Computed values

Crystal, System, Method, Remark, Result
"SiO2 (amorphous, densified)", "one H2O molecule, at the bottleneck of one simulation cell, within a ring of 7 Si and 7 O, centered 2.16 Å from the nearest atom of the unperturbed glass, shortest contact H···O 1.87 Å", r²SCAN+rVV10, not checked against measurements; the glass is a bond-switching model; a lower path may be missing, "permeation barrier (highest point on the lowest-barrier path through the glass, relative to the free gas) 0.66 eV; migration energy E_m (deepest site to the peak of the lowest-barrier path across the glass) 1.11 eV; zero-point contribution to the permeation barrier 0.11 eV"
"orthorhombic Hf0.5Zr0.5O2 film between (001)-oriented tungsten electrodes, with 6.0 extra oxygen atoms per square nanometer", W atom (bonded to 2 O at 1.96 to 2.54 Å and 8 W at 2.68 to 3.30 Å; in the electrode's outer plane that the polarization points towards) in a stack, PBEsol ΔSCF on r²SCAN geometries, "atoms' shifts narrowly missed their lab check; one small model of the interface; the stack has a lower, rebuilt form", "tungsten 4f7/2 photoelectron binding energy E_b below the Fermi level, calibrated to one experimental reference line 31.30 eV; E_B(W 4f) − mean E_B(W 4f, electrode interior) 0.25 eV; initial-state ΔBE(W 4f) vs. mean line in the electrode interior 0.44 eV; final-state contribution to the W 4f core-level shift relative to the mean line inside the electrode -0.19 eV"
gaseous WEtCl5, name: pentachloro(ethyl)tungsten, ωB97M-V without VV10//ωB97X-D3(BJ), -, μ_tot 2.42 D
non-crystalline Ga-Zn oxide of metal composition Ga:Zn = 1:1, "Ga atom (bonded to 4 O; 3.92 Å from the defect) at an O vacancy (charge +2; the missing O was bonded to 1 Ga and 2 Zn; nearest metals Ga at 1.8 Å, Zn at 2.1 Å, Zn at 2.2 Å, Ga at 3.2 Å and Zn at 3.5 Å)", LAK on r²SCAN geometries, such values missed their lab check; a learned potential made the glass, ⁷¹Ga quadrupole coupling constant (C_Q) 14.8 MHz